NbOI2-type NbOBr2 monolayer, in a form with no polar shift, on its own relaxed lattice by r²SCAN (remark: not checked against measurements) -> energy relative to the polar phase 22.90 meV per 8-atom cell
amorphous indium gallium zinc oxide with an atomic ratio of In:Ga:Zn = 4:1:1, In atom (bonded to 6 O; 3.95 Å from the defect) at interstitial H (charge -1; as H on metal; nearest metals Zn at 1.7 Å, In at 2.1 Å, Ga at 2.2 Å, In at 3.2 Å and In at 3.7 Å) by HSE06 on r2SCAN geometries (remark: such values missed their lab check, which had only other elements; a learned potential made the glass; usually not the lowest form at this charge; includes a lasting rearrangement of the glass) -> QCC C_Q for In-115 -139 MHz
CH3C(CH3)NCCH adsorbed on Co/Si-terminated CoSi(100) by detailed balance with unit sticking on RPBE//rev-vdW-DF2 (remark: the same calculation in rev-vdW-DF2 missed its lab check on binding energies) -> log10 of the desorption rate constant in s⁻¹ at 200 °C 5.9, log10 of the desorption rate constant in s⁻¹ at 300 °C 8.3, log10 of the desorption rate constant in s⁻¹ at 400 °C 9.9
interstitial O near the interface of amorphous Al2O3 on amorphous InGaZn4O7, 5.4 Å into the amorphous Al2O3 from interface 2, bonded to 1 O at charge +2, bonded to 4 Al at charge -2 by TASK (remark: one site in one model; the glass itself may hold the carrier; the defect moves or rebonds away from this site; the same calculation in HSE06 missed its lab check) -> defect level (+2/0) above EV of a-InGaZn4O7 0.06 eV
a parallel bilayer of HfS2 on H-MoTe2 sliding from AbA BcA to AbA CaB stacking, sites lettered from the bottom, anions in capitals, strained to a common lattice by rev-vdW-DF2 (remark: not checked against measurements) -> unit-cell parameter 3.568 angstrom
Sn(NH2)2⁺ formation from gas-phase SnCl(NH2)2 (e⁻ + SnCl(NH2)2 → Sn(NH2)2⁺ + Cl + 2e⁻) by PBE0-D3(BJ)//ωB97X-D3(BJ) (remark: not checked against measurements) -> 0 K thermochemical threshold energy 10.53 eV
the reaction CH2CHC(O)CHCC* + O* → CHCHC(O)CHCC* + OH* on Rh(211) by rev-vdW-DF2 (remark: not checked against measurements) -> reaction energy with each species adsorbed separately -0.01 eV
methylated amorphous SiO2 (a model of SiOCH), with 2.8 Si-CH3 and 1.4 OH per nm², reaction [C2H3O2]* + Ru(EtCp)(NC4H4) → EtCp* + [C2H3O2]Ru(NC4H4) (Ru(EtCp)(NC4H4) = (ethylcyclopentadienyl)(pyrrolyl)ruthenium) at a full inhibitor layer of acetic acid (bound by AcOH + OH* → C2H3O2* + H2O; 0.7 per nm²), 1.45 nm² cell, gas at 10 Pa by transition-state theory on optB88-vdW//r2SCAN+rVV10 (remark: not checked against measurements; a higher saddle may lie on the way; from a constrained structure, not a true saddle; one patch of a glass that a learned potential made; the constraint may raise the top; the slab may have a lower form; with estimated vibrations) -> common logarithm of the forward reaction rate coefficient (per second, from the adsorbed state) at 250 °C -23.3
electron-induced dipolar dissociation of gaseous InFCl2 into Cl⁻ and InFCl⁺ by PBE0-D3(BJ)//ωB97X-D3(BJ) (remark: not checked against measurements) -> 0 K thermochemical threshold energy 8.58 eV
bare TiSi2 (001) substrate (C54 phase), Si atom (bonded to 3 H and N, and to Si and Ti of the surface) of intact adsorbed trisilylamine, coverage 0.64 per nm² by r2SCAN ΔSCF on r2SCAN+rVV10 geometries (remark: its lab check passed, but had no case like this; the thin slab distorts; the surface is metastable, as it has a lower form; at best metastable, as a reacted form is lower; a bond of the surface opens) -> Si 2p3/2 XPS peak position on a Fermi-referenced binding-energy scale calibrated with one measured line 100.60 eV, Si 2p3/2 binding energy shift relative to the substrate peak 1.62 eV, Si 2p3/2 BE shift from the substrate line (initial-state part only) 1.02 eV, screening component of the substrate-referenced silicon 2p3/2 binding-energy shift 0.60 eV
amorphous indium gallium zinc oxide with an atomic ratio of In:Ga:Zn = 10:1:1, In atom (bonded to 6 O; 3.54 Å from the defect) at an O vacancy (charge +2; the missing O was bonded to 4 In; nearest metals In at 2.3 Å, In at 2.4 Å, In at 2.4 Å, In at 2.8 Å and In at 3.4 Å) by r²SCAN (remark: not checked against measurements; a learned potential made the glass; without the cell's charged background, about 0.2 eV higher per unit of positive charge; with the core hole its sign may differ) -> initial-state In 1s core-level binding energy shift relative to the In average in the defect-free film 0.27 eV, initial-state contribution to the In 1s binding energy shift, referenced to the same atom with no defect present 0.15 eV
SiH4 adsorbed on bare rutile TiO2(110), coverage 0.87 per nm², reacted: split into SiH3 (on O) and H (on O), 1 Si-H bond opened by RPBE-D3//r2SCAN+rVV10 (remark: not checked against measurements; electrons probably enter the slab's conduction band, so it's sensitive to the cell and method; depends on the slab's thickness; other products may be lower) -> adsorption energy with surface reaction, referenced to the gas-phase molecule (exothermic negative) -1.26 eV